{"compound": "Ba2Ta2O7", "space_group": "C2/m", "system": "(110) surface, 12.4 Å film", "method": "MGGAC", "electron affinity [eV]": 1.70}
{"compound": "SiBiTe3", "system": "neutral Si-on-Bi antisite in a sheet, 30-atom cell", "method": "HSE06", "electron affinity [eV]": 5.02}
{"compound": "(10-10)-oriented InGeBr3 surface", "space_group": "#148", "system": "film thickness 8.4 Å", "method": "optB88-vdW", "electron affinity [eV]": 3.64}
{"compound": "CrGaSe3", "space_group": "#11", "system": "freestanding sheet, 2L", "method": "r2SCAN+rVV10", "electron affinity [eV]": 4.79}
{"compound": "(11-20)-oriented CsLaTe2 surface", "space_group": "#160", "system": "film thickness 4.7 Å", "method": "PBEsol+D3(BJ)", "electron affinity [eV]": 2.39}
{"compound": "(11-20)-oriented ordered Hg0.2Zn0.8S0.4Te0.6 surface", "space_group": "#160", "system": "film thickness 6.2 Å", "method": "r2SCAN+rVV10", "electron affinity [eV]": 3.69}
{"compound": "Mg2ZnN2", "space_group": "C2/m", "system": "(100) surface, 9.3 Å film", "method": "HSE06", "electron affinity [eV]": 3.25}
{"compound": "(100)-oriented SrO2 surface", "space_group": "#63", "system": "film thickness 7.7 Å", "method": "PBEsol", "electron affinity [eV]": 1.61}
{"compound": "(11-20)-oriented ordered GeSe0.5Te0.5 surface", "space_group": "#160", "system": "film thickness 4.1 Å", "method": "LDA", "electron affinity [eV]": 4.18}
{"compound": "rhombohedral Bi2Te3", "system": "freestanding sheet, 1 monolayer", "experiment": "Bi2Te3 (R-3m): electron affinity = 5.2 eV", "method": "rev-vdW-DF2", "electron affinity [eV]": 4.60}
{"compound": "Rb3CrH6", "space_group": "Fm-3m", "system": "(110) surface, 6.2 Å film", "method": "HSE06", "electron affinity [eV]": 1.20}
{"compound": "Bi2OS2", "space_group": "C2/m", "system": "sheet, 1 layer", "method": "HSE06+D3", "electron affinity [eV]": 3.05}
{"compound": "(100)-oriented AlBP2 surface", "space_group": "#31", "system": "film thickness 5.2 Å", "method": "r2SCAN", "electron affinity [eV]": 4.81}
{"compound": "(100)-oriented Cs2TeCl4Br2 surface", "space_group": "#139", "system": "film thickness 15.1 Å", "method": "HSE06", "electron affinity [eV]": 3.54}
{"compound": "RaTe", "system": "(110)-cut slab, approx. thickness 13 Å, Sr instead of the outermost Ra", "method": "HSE03", "electron affinity [eV]": 2.73}
{"compound": "(11-20)-oriented KCrO2 surface", "space_group": "#194", "system": "film thickness 4.6 Å", "method": "r2SCAN", "remark": "not the ground state", "electron affinity [eV]": 1.73}
{"compound": "(100)-oriented ordered CdSn0.5Ge0.5P2 surface", "space_group": "#82", "system": "film thickness 11.6 Å", "method": "HSE06", "electron affinity [eV]": 3.82}
{"compound": "(100)-oriented MgHg2S3 surface", "space_group": "#36", "system": "film thickness 6.1 Å", "method": "HSE06", "electron affinity [eV]": 3.72}
{"compound": "KSnF3", "space_group": "R-3", "system": "(10-11) surface, 5.3 Å film", "method": "LDA", "electron affinity [eV]": 1.56}
{"compound": "(11-20)-oriented Si3CGe2 surface", "space_group": "#156", "system": "film thickness 3.6 Å", "method": "PBEsol", "electron affinity [eV]": 4.41}
{"compound": "(110)-oriented RbKNaSb surface", "space_group": "#216", "system": "film thickness 8.6 Å", "method": "MS2", "electron affinity [eV]": 1.75}
{"compound": "(110)-oriented GeSi2 surface", "space_group": "#141", "system": "6.9-Å-thick slab passivated with hydrogen", "method": "HISS", "electron affinity [eV]": 3.19}
{"compound": "(010)-oriented Sc2Te3 surface", "space_group": "#11", "system": "film thickness 6.1 Å", "method": "LDA", "electron affinity [eV]": 4.69}
{"compound": "In2SSe2", "system": "Te_Se defect (site 1 of 2) in a sheet, 1 in every 8 substituted", "method": "TASK", "electron affinity [eV]": 4.04}
{"compound": "(010)-oriented Na2AuCoO4 surface", "space_group": "#38", "system": "film thickness 5.4 Å", "method": "HISS", "remark": "not the ground state", "electron affinity [eV]": 3.05}
{"compound": "(100)-oriented ZnP2 surface", "space_group": "#33", "system": "film thickness 9.2 Å", "method": "WC", "electron affinity [eV]": 3.60}
{"compound": "(11-20)-oriented ordered Sc0.5Al0.5N surface", "space_group": "#156", "system": "film thickness 5.0 Å", "method": "HSE06", "electron affinity [eV]": 2.10}
{"compound": "(010)-oriented Sc3AsTe3 surface", "space_group": "#11", "system": "film thickness 9.9 Å", "method": "MS-PBEl", "electron affinity [eV]": 4.78}
{"compound": "(100)-oriented KInTe2 surface", "space_group": "#140", "system": "film thickness 17.1 Å", "method": "MGGAC", "electron affinity [eV]": 3.86}
{"compound": "CdSiSb2", "system": "(110)-cut slab, ca. 9 Å thick, in the ordered crystal's own setting, outermost Sb sites occupied by Bi", "method": "r2SCAN", "electron affinity [eV]": 4.28}
{"compound": "(010)-oriented ordered Bi2S2.5Se0.5 surface", "space_group": "#12", "system": "film thickness 6.1 Å", "method": "HSE12s", "electron affinity [eV]": 4.51}
{"compound": "Al6TeSe5", "system": "freestanding sheet", "method": "PBEsol", "electron affinity [eV]": 3.24}